amorphous indium zinc oxide with an atomic In:Zn ratio of 2:1, Zn atom (neighbours O at 1.93, 1.95 and 2.05 Å; H at 1.72 Å; nearest metal Zn at 2.81 Å; 1.72 Å from the defect) at an O vacancy with one H 3.3 Å away (charge 0; as H on metal; the missing O was bonded to 1 In and 2 Zn; the metals nearest to the vacant site are In at 2.0 Å, In at 2.0 Å, In at 2.6 Å, In at 2.7 Å and In at 3.8 Å) by HSE06 on r2SCAN geometries (remark: a learned potential made the glass; it may ionize in a larger cell; this form is never the stable one in HSE06) -> integrated s spin density within the atom's PAW sphere 0.005 electrons, p-orbital spin population in the atom's PAW sphere 0.011 electrons, d-orbital spin population in the atom's PAW sphere 0.004 electrons
a-InGaZnO (In:Ga:Zn = 3:1:1), O atom (neighbours Ga at 1.81 Å (which has 4 O), Zn at 1.99 Å (4 O), In at 2.17 Å (5 O); 2.47 Å from the defect) at an O vacancy (charge +2; the missing O was bonded to 2 In, 1 Ga and 1 Zn; nearest metals Zn at 2.3 Å, In at 2.5 Å, In at 2.7 Å, Ga at 2.9 Å and In at 3.1 Å), broadening = 1 eV, energy calibrated to expt. ZnO peak by LAK with a full core hole on r2SCAN geometries (remark: not checked against measurements; a learned potential made the glass) -> O K-edge σ_abs at peak 1 of 4 0.92 Mb, maximum cross-section σ_max of O K-edge absorption peak 2 of 4 0.68 Mb, σ_peak (O K-edge XAS, peak 3 of 4) 0.80 Mb, O K-edge NEXAFS peak height (absolute cross section, 4th of 4 peaks) 0.42 Mb
orthorhombic hafnia (No. 29), Al–vacancy complex (Al_{Hf}–Vac_{O}), charge +2, spin 1/2, on the O site with 4 Hf at a mean 2.18 Å, about C1 symmetry, nucleus: O with 1 Al at 1.93 Å and 2 Hf at 2.32 to 2.50 Å, with the most spin by r2SCAN on HSE06 geometries (remark: the electron may be partly the host's own) -> ¹⁷O nuclear quadrupole coupling e²Qq/h -10.9 MHz, local spin population from Voronoi analysis 0.683 electrons
rutile TiO2 with 1 Ti replaced by In and 1 by Sb in a supercell of 16 formula units, energetically most favorable arrangement found, no external stress, P1 space group, axes of the rutile parent cell with a ≤ b, single-domain fixed-cell response at 0 K by r2SCAN+rVV10 with PBEsol's Born charges and ε∞ (remark: this method missed its lab check; the rutile cell can't hold a distortion that may lower it; functionals disagree on whether it's polar; seems to include a switch that may be irreversible; the cell is polar, so this may be a frozen ferroelectric's response; undoped rutile TiO2 comes out much too soft) -> secant permittivity along b between ±1 MV/cm 230, induced polarisation along the b axis at 1 MV/cm, in the stiffer sense 10.51 μC/cm2, stored energy density at 1 MV/cm along the b axis for the stiffer field polarity 4.46 J/cm³, change in polarization on applying 1 MV/cm along the softer of the ±b directions 29.95 μC/cm2, energy stored per unit volume in a 1 MV/cm field along the softer of the ±b directions 4.58 J/cm³
reaction Ru(acac)2(CO)2* → Ru(CH3C(O)CC(CH3)O)(acac)(CO)2* + H* on Al-terminated RuAl(100) precovered with 2.5 CH3 per nm², 1.61 nm² cell, acac: acetylacetonate by harmonic transition-state theory on RPBE//rev-vdW-DF2 (remark: the barrier may be far too high, as the path may not begin at the reactant's lowest pose; may be too fast, as any rise to the separated fragments isn't counted) -> log10 of the rate constant of the forward reaction in s⁻¹ at 200 °C -2.1, log10 of the rate constant of the forward reaction in s⁻¹ at 300 °C 0.5, log10 of the rate constant of the forward reaction in s⁻¹ at 400 °C 2.4
bare In0.5Ga0.5As(110), F atom (bonded to As of the surface) of reacted XeF2 (split into Xe (with no bond to the surface), F (on Ga) and F (on As)), coverage 0.69 per nm² by r2SCAN+rVV10 (remark: the alloy is an ordered stand-in; other products may be lower) -> F–As bond length to the surface 1.78 Å, vertical distance above the highest heavy atom of the adsorbate-free surface 0.7 Å
polar o-phase (Pca21) Hf0.5Zr0.5O2 (011) film with 8 layers of metal ions and vacuum on both sides, P along c, Hf and Zr ordered on alternate planes, F⁻ adsorption on the positive side and F-for-O substitution on the negative side, 2 of each per 37 Å² by LDA on r2SCAN+rVV10 geometries (remark: not checked against measurements) -> energy of the parent bulk crystal relative to the bulk monoclinic (P21/c) phase 43.3 meV per cation
AlAs (F-43m) with Ge on 6.25% of the As sites (1.4×10²¹ cm⁻³), periodic array of neutral dopants, at the undoped r2SCAN lattice, no spin-orbit coupling by TASK on r2SCAN geometries (remark: not checked against measurements) -> depth of the Fermi level below the VBM 0.170 eV, E_CBM − E_F 2.377 eV
two-Si-coordinated N dangling bond near the interface of nitrogen-incorporated SiO2 on Si0.75Ge0.25(110) strained to match Si, 0.3 Å into the amorphous SiO2 from interface 2, total charge 0, reaction: N-H + H′2 → N-H′ + HH′ by DFT-r2SCAN (remark: one path at one site in one model; only H's modes are counted; the same calculation in HSE06 missed its lab check) -> zero-point vibrational energy (ZPVE) correction to the forward barrier height, with H -0.070 eV, ZPE correction to the forward barrier (D) -0.049 eV, change in reverse barrier height due to zero-point energy, H case -0.072 eV, ZPE correction to the reverse activation energy (D) -0.051 eV, ZPE correction to the reaction energy (H) 0.002 eV, ZPE correction to the reaction energy (D) 0.001 eV
reaction MoH(NH3)Cp2* → Mo(NH3)Cp2* + H* on Mo/N-terminated β-Mo2N(001) by harmonic transition-state theory on r2SCAN+rVV10//rev-vdW-DF2 (remark: the same calculation in rev-vdW-DF2 missed its lab check on barriers; an adsorbate's ring lies on the surface, and has nearly left its metal) -> log10 of the rate constant of the forward reaction in s⁻¹ at 200 °C 11.1, log10 of the rate constant of the forward reaction in s⁻¹ at 300 °C 11.5, log10 of the rate constant of the forward reaction in s⁻¹ at 400 °C 11.8, log10 of the reverse rate coefficient in s⁻¹ per surface site at 300 °C, for unit coverages of the reacting species 11.0
all-amorphous Al2O3-on-InGaZn4O7 stack, O atom (bonded to 3 Al at 1.74 to 1.91 Å and 1 Zn at 2.05 Å; 2.4 Å from the defect's centre; 2.1 Å into the amorphous Al2O3 from the interface) at an O vacancy (charge 0; 0.1 Å into the amorphous Al2O3 from the interface) in a stack by PBEsol ΔSCF on HSE06 geometries (remark: atoms' shifts narrowly missed their lab check; one small model of the interface; includes a wider rearrangement of the stack) -> O 1s binding energy shift with respect to the same atom without the defect -0.42 eV, O 1s core-level shift in the initial-state approximation, with respect to the same atom in the absence of the defect -0.28 eV, contribution of final-state screening to the oxygen 1s XPS shift compared with the same atom without the defect -0.14 eV
bare (0001) surface of α-Al2O3, surface Al atom (bonded to 3 O, and to Cl of the adsorbate; 0.5 Å above the adsorbate-free surface's top heavy atom) beside reacted SiMe2Cl2 (split into C2H6ClSi (on O) and Cl (on Al)), surface coverage 0.73 nm⁻² by PBEsol ΔSCF on r2SCAN+rVV10 geometries (remark: its lab check passed, but had no case like this; other products may be lower) -> Al 2p3/2 BE shift from the substrate signal -0.65 eV